With RPA@PBEsol//r2SCAN+rVV10, we obtain for atomic H adsorbed on TiN(111), with a full layer of O in the places of the next N (coverage 1.08 per nm²) (remark: not checked against measurements; an idealized termination) an adsorption energy (negative if bound) of -2.53 eV. With rev-vdW-DF2, we obtain for CF3 on Ir(111) a net Bader charge on the adsorbate of -0.33 e, a work function change on adsorption (one adsorbate per 1.03 nm²) of 0.37 eV and a highest harmonic wavenumber of the adsorbate of 980 cm-1. Calculations on N on O's site in amorphous In-Ga-Zn oxide (In:Ga:Zn = 1:4:1) (charge +1, as N bonded to an O, with O bonded to Ga at 2.09 Å, In at 2.51 Å, and N bonded to Ga at 1.90 Å, Zn at 1.92 Å, In at 2.15 Å) with r2SCAN meta-GGA (remark: a learned potential made the glass) yield a O-N bond length of 1.461 Å, a highest harmonic wavenumber of the defect's atoms, with the host held of 888 cm-1, a Bader charge of that O of -0.84 e and a Bader charge of that N of -0.88 e. With r2SCAN+rVV10 on rescaled PBEsol geometries, we obtain for the ledge along [011] on the (100)-oriented surface of Pb (space group Fm-3m) (unreconstructed, one layer high, from the vicinal (9 -1 1) surface with terraces 15.7 Å wide) (remark: this method missed its lab check; not converged with the slab's thickness or the k-mesh) a step formation energy per period of 80 meV and a step formation energy per length of 22.7 meV/Å. With rev-vdW-DF2//r2SCAN+rVV10, we obtain for the reaction O-[C4H12NSi]* + Hf(NMe2)4 → O-Hf(NMe2)3* + [C4H12NSi]NMe2 (Hf(NMe2)4 = tetrakis(dimethylamido)hafnium) at a full inhibitor layer of bis(dimethylamino)dimethylsilane (bound by SiMe2(NMe2)2 + H* → SiC4H12N* + C2H7N; 2.1 per nm²) on a-SiO2 (4.1 OH/nm²) (1.45 nm² cell) (remark: not checked against measurements; one patch of a glass that a learned potential made; the slab has a lower form) a transition-state energy (relative to the separated reactants) of 1.51 eV, an activation barrier (from the adsorbed state) of 2.14 eV, a reaction energy (from the separated reactants to the adsorbed products) of 0.31 eV and a reaction energy (from the separated reactants to the separated products) of -0.27 eV. Calculations on gaseous GeMe2(NH2) (name: amidodimethylgermanium) with ωB97M-V//ωB97X-D3(BJ) yield a change in the cation's energy on relaxing from the neutral's geometry of -1.14 eV and a change in the anion's energy on relaxing from the neutral's geometry of -0.68 eV. Calculations on an F atom (in F5W; bonded to W; one of 4 alike) of the adsorbed product of the step O-H* + WF6 → O-WF5* + HF on hydroxylated wurtzite ZnO(0001) surface with 5.6 OH per nm² in bridge sites (coverage 0.92 per nm²) with r2SCAN ΔSCF on r2SCAN+rVV10 geometries (remark: not checked against measurements; the slab has an unscreened polarization field; the product may have lower forms) yield an initial-state part of the F 1s shift (relative to F bonded to W in gaseous WF6) of -4.81 eV. With HSE06 on r2SCAN geometries, we obtain for an O atom (bonded to 4 In; 3.69 Å from the defect) at an O vacancy (charge 0; the missing O was bonded to 3 In; nearest metals In at 1.5 Å, In at 1.8 Å, In at 3.0 Å, In at 3.6 Å and In at 3.7 Å) in amorphous In2O3 (remark: such values missed their lab check; a learned potential made the glass; the sign means little, as η is near 1) a quadrupole coupling C_Q of ¹⁷O of 3.37 MHz. With r2SCAN meta-GGA, we obtain for the Co–vacancy pair moving on the Ag sublattice in Ag (path: the lowest for long-range travel) (remark: a rival form or path lies close; the same calculation in PBEsol missed its lab check) a lowest principal value of the saddle's elastic dipole less the ground state's orientation average (positive if it expands the crystal) of 0.0 eV, a middle principal value of the saddle's elastic dipole less the ground state's orientation average (positive if it expands the crystal) of 1.2 eV and a highest principal value of the saddle's elastic dipole less the ground state's orientation average (positive if it expands the crystal) of 5.2 eV. Calculations on a Ga atom (neighbours O at 1.82, 1.82 and 1.85 Å; nearest metal Ga at 2.90 Å; 2.4 Å from the defect) at an O vacancy holding one H (charge 0; as H on metal; the missing O was bonded to 1 In, 1 Ga and 1 Zn; nearest metals Zn at 1.7 Å, In at 2.0 Å, Ga at 2.4 Å, Ga at 3.4 Å and Ga at 3.6 Å) in melt-quenched amorphous InGaZnO4 (quench rate 3 K/ps) with LAK on r2SCAN geometries (remark: not checked against measurements; a learned potential made the glass; the isotropic part lacks core polarization; this form is never the stable one in HSE06) yield an isotropic ⁶⁹Ga hyperfine coupling of 740 MHz, a principal ⁶⁹Ga hyperfine value (smallest in size) of 686 MHz, a principal ⁶⁹Ga hyperfine value (middle in size) of 693 MHz and a principal ⁶⁹Ga hyperfine value (largest in size) of 840 MHz. With binary-encounter-Bethe (BEB) theory on Hartree-Fock orbitals with an ωB97M-V threshold, we obtain for gaseous ZnCl2(CO) (name: carbonyldichlorozinc) (remark: not checked against measurements) an electron-impact ionization rate coefficient (Maxwellian electrons, kT = 2 eV) of 1.8e-16 m³/s, an electron-impact ionization rate coefficient (Maxwellian electrons, kT = 3 eV) of 1.8e-15 m³/s, an electron-impact ionization rate coefficient (Maxwellian electrons, kT = 5 eV) of 1.3e-14 m³/s and an electron-impact ionization rate coefficient (Maxwellian electrons, kT = 10 eV) of 7.3e-14 m³/s. With HSE06 on r2SCAN+rVV10 geometries, we obtain for a 3-layer stack of GaSe in AbbA BccB AbbA stacking (sites lettered from the bottom, anions in capitals) (remark: not checked against measurements) a share of the conduction band minimum on layer 2 from the bottom of 41 % and a share of the conduction band minimum on layer 3 from the bottom of 29 %.